- AlN(10-10), with one OH on each top Al and one H on each top N, after replacing 4.3 OH per nm² by Cl, 0.93 nm² cell: r2SCAN+rVV10 (remark: from a provisional projection; the starting surface has a lower form) bond-averaged Cl-Al ICOHP for added Cl atoms with Al coordination number 1 -7.26 eV, ⟨ICOBI⟩(Cl–Al), added Cl, CN_Al = 1 0.84
- initially clean amorphous Al2O3 with 5.4 O atoms per nm² each replaced by 2 Cl, 1.11 nm² cell: r2SCAN+rVV10 (remark: a rebuilt layer, which a real surface needn't reach; from a provisional projection; one patch of a glass that a learned potential made) bond-averaged Cl-Al ICOHP for added Cl atoms with Al coordination number 1 -6.76 eV, ⟨ICOBI⟩(Cl–Al), added Cl, CN_Al = 1 0.80